Simulation summary

monoclinic Rb2DyHoTe4 in No. 10 was studied in r²SCAN+rVV10 shifted to the HSE06 gap (remark: 4f levels left out), where its computed onset–gap separation (E_onset − E_gap) equals 0.94 eV, its direct optical absorption onset E_onset at 10 μm⁻¹ equals 2.94 eV, its 589 nm absorption coefficient due to k-conserving transitions equals 0.00 per μm and its ideal solar conversion efficiency of a 0.5 micron thick PV cell without phonon-assisted absorption equals 3.9 %.
tetragonal Cu5ZnGa2 in No. 139 was studied in r2SCAN, where its G equals 34.5 GPa, its E-modulus equals 95.7 GPa, its lateral contraction ratio ν equals 0.39, its theoretical density equals 8.71 g/cc, its bulk modulus of elasticity equals 139 GPa and its elastic anisotropy index Aᵁ equals 17.
Within r²SCAN+rVV10, La4Sb2N in I4/mmm is found to have a net magnetic moment μ of 0.28 μ_B/atom.
orthorhombic NaH2PO4·2H2O in No. 19 was studied in HSE06, where its computed bandgap equals 7.24 eV.
Rb2CeNpN4 in P2/m was studied in r2SCAN, where its size of the spin moment per neptunium atom with spin-orbit interaction included equals 0.98 Bohr magnetons.
Within r²SCAN+U+rVV10, trigonal CsMnSbCl6 in No. 149 is found to have a Mn–Cl nearest-neighbor distance of 2.55 Å, a Sb–Cl nearest-neighbor distance of 2.66 Å and a Cs–Cl nearest-neighbor distance of 3.43 Å.
Within r²SCAN+rVV10, hexagonal TaNbTe4 in No. 187 is found to have a mean Ta Bader volume of 16.2 Å³, a mean Nb Bader volume of 15.9 Å³ and a mean Te Bader volume of 33.6 Å³.
CuAuSn3 in P-1 was studied in r2SCAN, where its computed bandgap equals 0.00 eV.
Within HSE06, Ag4Zn2F9 in C2/c is found to have a max. abs. magnetic moment per Ag atom (within atomic spheres) of 0.18 Bohr magnetons.
tetragonal RhIr2InB in No. 123 was studied in r2SCAN, where its colour parameter L* equals 80, its redness (a*) equals -2, its CIE 1976 b* coordinate equals 5 and its colour coordinate C* (CIELAB) equals 5.
Cs6U5O12(AsO4)4 in P-1 was studied in r²SCAN shifted to the HSE06 gap, where its direct optical absorption onset E_onset at 1 μm⁻¹ equals 4.23 eV, its computed onset–gap separation (E_onset − E_gap) equals 0.05 eV, its direct optical absorption onset E_onset at 10 μm⁻¹ equals 4.68 eV, its 589 nm absorption coefficient due to k-conserving transitions equals 0.00 per μm and its ideal solar conversion efficiency of a 0.5 micron thick PV cell without phonon-assisted absorption equals 0.0 %.
trigonal NaTlAg2Te2 in No. 164 was studied in HSE06, where its computed smallest direct gap equals 1.07 eV, its computed band gap with SOC equals 0.77 eV and its computed lowest direct energy gap with spin–orbit effects equals 0.77 eV.